Simulation summary

According to r2SCAN meta-GGA, CeY2PuSe4 (space group P2/m) has a site moments (Ce) of 1.11 μB and a site moments (Pu) of 5.25 μB.

At the r2SCAN meta-GGA level, Ba2Mn3As2O2 (space group I4/mmm) shows a log moment slope with log volume of 0.24 and a hydrostatic bulk modulus of 63.2 GPa.

According to r2SCAN meta-GGA, Mg8InGa2 (space group C2/m, monoclinic) (remark: metallic, and in good metals electrons carry most of the heat) has a bulk over shear modulus of 2.43, a longitudinal sound speed of 4.68 km/s, a transverse sound speed of 2.41 km/s, a mean sound speed of 2.70 km/s, a Debye temperature of 291 K and a minimum lattice thermal conductivity of 0.69 W/(m K).

According to r2SCAN+rVV10, NbVCSe2 (space group P3m1) has a states at the Fermi level per eV per atom of its element (Nb 4d) of 0.30, a states at the Fermi level per eV per atom of its element (V 3d) of 0.43, a states at the Fermi level per eV per atom of its element (C 2p) of 0.048 and a states at the Fermi level per eV per atom of its element (Se 4p) of 0.12.

According to r2SCAN meta-GGA, Ba3Pd7Ga2 (space group R-3m) has an electrons per atom (filled shells, Ga 4p) of 2.2 and a band centre from the Fermi level (filled shells, Ga 4p) of -3.34 eV.

According to r2SCAN meta-GGA, Y8GeSe3S4 (space group R-3m, rhombohedral) has a bulk modulus of 87 GPa.

According to r2SCAN+U+rVV10, Mn5VO12 (space group C2/m, monoclinic) has a nearest neighbours (Mn–O) of 1.88 Å and a nearest neighbours (V–O) of 1.88 Å.

According to r2SCAN meta-GGA, Ti2Co (space group Cmcm) has an absorption of a small sphere in water (400 to 700 nm) of 11 μm²/μm³ and an absorption of a small sphere in water (700 to 1350 nm) of 4.4 μm²/μm³.

According to r2SCAN meta-GGA, Ca2LaPt2 (space group P2_1/m, monoclinic) has an interband ε2 (3 eV) of 8.6 and an interband ε2 (5 eV) of 5.9.

At the r2SCAN meta-GGA level, Ba3Ca2Ag4 (space group C2/m, monoclinic) shows a volume of 35.6 Å³/atom.

According to r2SCAN meta-GGA, Co2PdGa3 (space group P4/mmm) has a mean interband ε2 from 800 to 2500 nm of 14.

According to r2SCAN meta-GGA, BaSrCu2O4 (space group P4/mmm, tetragonal) has a bulk over shear modulus of 1.73, a longitudinal sound speed of 5.85 km/s, a transverse sound speed of 3.34 km/s, a mean sound speed of 3.72 km/s, a Debye temperature of 458 K and a minimum lattice thermal conductivity of 1.2 W/(m K).

According to r2SCAN+rVV10, stannite Cu2HgGeTe4 has a wavelength (dip in reflectance) of 550 nm and a reflectance (dip in reflectance) of 32 %.

According to r2SCAN+rVV10, NaUCl6 (space group C2/m, monoclinic) has a volume of 28.4 Å³/atom.

At the r2SCAN meta-GGA level, Ca2CeH8 (space group Immm, orthorhombic) shows an electron mass (along a) of 11 m_e and an electron mass (along b) of 36 m_e.

According to r2SCAN meta-GGA, Y3Cu3Si (space group C2/m, monoclinic) has a nearest neighbours (Cu–Si) of 2.39 Å, a nearest neighbours (Cu–Cu) of 2.52 Å and a nearest neighbours (Y–Cu) of 2.88 Å.